## YGeSb [Cmcm]
r2SCAN meta-GGA results
volume: 24.2 Å³/atom

## LiTl₂Np₃O₁₂ [R3̄m]
r2SCAN meta-GGA results
volume: 16.9 Å³/atom

## CaNi4Ga2 [P42/mnm]
r2SCAN meta-GGA results
volume: 14.0 Å³/atom

## Ba2SrAu6 [P6/mmm]
r2SCAN meta-GGA results
volume: 27.5 Å³/atom

## FeScF5 [P21/c]
r2SCAN+U results
volume: 14.4 Å³/atom

## Rb2CeCu3F12 [Cm]
r2SCAN meta-GGA results
volume: 16.1 Å³/atom

## AgBiGeTe₃ [P2₁/m]
r2SCAN+rVV10 results
volume: 28.8 Å³/atom

## HeZn₆O₆ [Pm3̄]
r2SCAN meta-GGA results
volume: 13.4 Å³/atom